Within r²SCAN, orthorhombic Na3Fe2O4 in C2221 is found to have a maximum magnetic moment on an individual atom of 3.60 Bohr magnetons, a Js of 0.10 T and an energy of the lowest non-ferromagnetic order relative to the ferromagnetic state of -190 meV per magnetic atom.
triclinic Na7CuF9 in P1 was studied in r²SCAN (remark: the magnetic order is undecided), where its maximum magnetic moment on an individual atom equals 0.76 Bohr magnetons, its Js equals 0.05 T and its energy of the lowest non-ferromagnetic order relative to the ferromagnetic state equals 0.0 meV per magnetic atom.
CoCO3 in R-3c was studied in PBE, where its maximum magnetic moment on an individual atom equals 2.49 Bohr magnetons, its Js equals 0.00 T and its energy of the lowest non-ferromagnetic order relative to the ferromagnetic state equals -22 meV per magnetic atom. Experiment gives it a saturation magnetisation of 0.0603 T (in the basal plane, spontaneous weak ferromagnetic moment of canted antiferromagnet, not sublattice saturation).
tetragonal TbMn2Si2 in I4/mmm was studied in PBE (remark: 4f moments left out), where its maximum magnetic moment on an individual atom equals 1.90 Bohr magnetons, its Js equals 0.00 T, its magnitude of the spin polarisation of the Fermi-level density of states equals 0.0 % and its energy of the lowest non-ferromagnetic order relative to the ferromagnetic state equals -14 meV per magnetic atom. Experiment gives TbMn2Si2 (I4/mmm) an ordered moment of 9 μB (for Tb) and a saturation moment per atom of 1.12 μB (ThCr2Si2 type, powder, 4.2 K, at 20 kOe, Faraday method).
Within r²SCAN+U, monoclinic V3As4O15 in Cm is found to have a maximum magnetic moment on an individual atom of 1.54 Bohr magnetons, a Js of 0.00 T and an energy of the lowest non-ferromagnetic order relative to the ferromagnetic state of -2 meV per magnetic atom.
Within r²SCAN+U, FeRe2O8 in C2/m (remark: the magnetic order is undecided) is found to have a maximum magnetic moment on an individual atom of 3.48 Bohr magnetons, a Js of 0.08 T and an energy of the lowest non-ferromagnetic order relative to the ferromagnetic state of -1 meV per magnetic atom.
monoclinic Ca3Fe7O13 in Cm was studied in r²SCAN+U, where its maximum magnetic moment on an individual atom equals 3.69 Bohr magnetons, its Js equals 0.00 T and its energy of the lowest non-ferromagnetic order relative to the ferromagnetic state equals -245 meV per magnetic atom.
Within r²SCAN+rVV10, orthorhombic Fe2CoIr in Imm2 is found to have a maximum magnetic moment on an individual atom of 3.12 Bohr magnetons and a magnitude of the spin polarisation of the Fermi-level density of states of 40 %.
rhombohedral TlCrS2 in R-3m was studied in r²SCAN+rVV10 (remark: the magnetic order is undecided), where its maximum magnetic moment on an individual atom equals 2.82 Bohr magnetons, its Js equals 0.43 T, its magnitude of the spin polarisation of the Fermi-level density of states equals 84 % and its energy of the lowest non-ferromagnetic order relative to the ferromagnetic state equals 2 meV per magnetic atom. In experiments on TlCrS2 (phase not stated), the saturation moment per atom is 0.497 μB (powder, 3 K).
K4RhO5 in I4 was studied in HSE06, where its maximum magnetic moment on an individual atom equals 1.18 Bohr magnetons, its Js equals 0.00 T and its energy of the lowest non-ferromagnetic order relative to the ferromagnetic state equals -2 meV per magnetic atom.
rhombohedral Na2FeIO6 in R-3 was studied in r²SCAN, where its maximum magnetic moment on an individual atom equals 3.87 Bohr magnetons, its Js equals 0.00 T and its energy of the lowest non-ferromagnetic order relative to the ferromagnetic state equals -66 meV per magnetic atom.
hexagonal K6VAsTe3 in P63mc was studied in r²SCANh, where its maximum magnetic moment on an individual atom equals 1.93 Bohr magnetons and its Js equals 0.06 T.